| compound | space group | system | functional | remark | result |
|---|---|---|---|---|---|
| Pb4SSe2Te | P2/m | - | DFT-LDA | - | min. optical phonon freq. at Γ (imag. as negative) -35.68 cm-1 |
| CaMgBi | I4/mmm | - | PET-OMAD-S (machine-learned potential) | - | min. optical phonon freq. at Γ (imag. as negative) 53.39 cm-1 |
| MgCd2Zn2Te5 | I-4m2 | - | DFT (PBEsol) | - | min. optical phonon freq. at Γ (imag. as negative) 30.03 cm-1 |
| Cd3ZnSe4 | I-42m | - | Stillinger-Weber (force field) | - | min. optical phonon freq. at Γ (imag. as negative) 106.1 cm-1 |
| ZnGa2GeN4 | I-42m | - | r2SCAN meta-GGA | - | min. optical phonon freq. at Γ (imag. as negative) 180.9 cm-1; direction-averaged optical dielectric constant 5.565; direction-averaged n(0) 2.359; ne − no 0.006 |
| TaAg2Cu3 | P4mm | at 16 GPa | EAM (force field) | doubtful: it relaxed to a cell whose proportions differ from the given one's by over 8% | min. optical phonon freq. at Γ (imag. as negative) 71.64 cm-1 |
| montroydite (mercuric oxide) | - | +1% biaxial strain in the (001) plane | rVV10 | - | min. optical phonon freq. at Γ (imag. as negative) 36.58 cm-1 |
| La2PdZnAs2O2 | P-4m2 | +1.6% uniaxial strain along [100] | MACE-MPA-0 (machine-learned potential) | - | min. optical phonon freq. at Γ (imag. as negative) 51.86 cm-1 |
| Ta2ZrGe6 | C222 | - | DFT (PBEsol) | - | min. optical phonon freq. at Γ (imag. as negative) 82.36 cm-1; electron-phonon coupling constant λ 0.242; electronic mean free path at T = 300 K 14.22 nm |
| MgMn3SeSTe2 | Pm | - | DFT (PBEsol) | not the ground state | min. optical phonon freq. at Γ (imag. as negative) 31.86 cm-1 |
| InAlPAs | Pmm2 | +0.75% uniaxial strain along [001] | DFT (PBEsol) | - | min. optical phonon freq. at Γ (imag. as negative) 45.56 cm-1 |
| Nb3MoRu2 | Cmmm | +1.5% biaxial strain in the (001) plane, other dimensions held | r2SCAN meta-GGA | - | min. optical phonon freq. at Γ (imag. as negative) 110.2 cm-1 |
| CdScS2 | R-3m | - | DFT (PBEsol) | - | min. optical phonon freq. at Γ (imag. as negative) 70.14 cm-1 |
| Si3GeSn2 | I-4m2 | +1% biaxial strain in the (001) plane | DFT (PBEsol) | - | min. optical phonon freq. at Γ (imag. as negative) 62.25 cm-1; mean κ_lat (T = 300 K) 42.25 W/m-K; lattice contribution to the thermal conductivity normal to the c axis at 300 K 46.70 W/m-K; average lattice thermal conductivity of the isotopically pure crystal at 300 K 51.72 W/m-K |
| AgScO2 | R-3m | - | r2SCAN meta-GGA | - | min. optical phonon freq. at Γ (imag. as negative) -335.5 cm-1 |
| CdI2-type silicon disulfide | - | +1.5% uniaxial strain along [11-20] | PET-OMAD-S+D3(BJ) (machine-learned potential) | - | min. optical phonon freq. at Γ (imag. as negative) 252.0 cm-1 |